formula & system & theory & remark & shortest Ti-N bond distance [Å] & longest Ti–N bond [Å] & d(Ti–Co_ads) [Å] & d(Ti–C_ads) [Å] \\
\hline
clean TiN(100) slab & surface Ti atom (bonded to 5 N, and to Co and C of the adsorbate; 0.3 Å above the adsorbate-free surface's top heavy atom) beside the adsorbed product of the step CoCp(CO)2 → Co(C5H5)(CO)* + CO*, at a coverage of 0.86/nm² & r2SCAN+rVV10 & the product may have lower forms & 2.12 & 2.39 & 2.37 & 2.52 \\